r2SCAN + T-matrix and Boltzmann transport predicts that Ta on Si's site in 3C-SiC [F-43m] (charge +1, no free-carrier scattering, 1e20 defects/cm³) (remark: this method missed its lab check on dopants that give free carriers) has a lattice thermal conductivity at 300 K (with only the defect's mass change) of 179 W/(m K). r2SCAN + T-matrix and Boltzmann transport gives W on Hf's site in monoclinic HfO2 [P21/c] (charge +2, no free-carrier scattering, averaged over directions) (remark: this method missed its lab check on dopants that give free carriers; the defect's scattering is probably a little low; the change in the bonds probably reaches beyond the atoms calculated; the host's anharmonic force constants fit less well than usual) a lattice thermal conductivity at 300 K (1e17 defects/cm³) of 13.0 W/(m K), a lattice thermal conductivity at 300 K (1e18 defects/cm³) of 13.0 W/(m K), a lattice thermal conductivity at 300 K (1e19 defects/cm³) of 12.9 W/(m K), a lattice thermal conductivity at 300 K (1e20 defects/cm³) of 12.0 W/(m K) and a lattice thermal conductivity at 300 K (1e21 defects/cm³) of 8.34 W/(m K). PBEsol (partly with r2SCAN force constants) + T-matrix and Boltzmann transport gives the point defect Y<sub>Al</sub> in α-aluminum(III) oxide [R-3c, #167] (neutral charge state, isotropic average) (remark: the same calculation in r2SCAN missed its lab check) a lattice thermal conductivity at 300 K (1e17 defects/cm³) of 36.4 W/(m K), a lattice thermal conductivity at 300 K (1e18 defects/cm³) of 36.2 W/(m K), a lattice thermal conductivity at 300 K (1e19 defects/cm³) of 34.3 W/(m K), a lattice thermal conductivity at 300 K (1e20 defects/cm³) of 26.3 W/(m K) and a lattice thermal conductivity at 300 K (1e21 defects/cm³) of 12.9 W/(m K). r2SCAN + T-matrix and Boltzmann transport gives Fe on Zn's site in ZnInGaO4 [R3m] (ordered model, charge +1, 5 unpaired electrons, no free-carrier scattering, 1e20 defects/cm³, averaged over directions) (remark: this method missed its lab check on dopants that give free carriers; leaves out scattering by the defect's spin or reorientation; the real, disordered material conducts heat much less well) a lattice thermal conductivity at 300 K (with only the defect's mass change) of 24.7 W/(m K).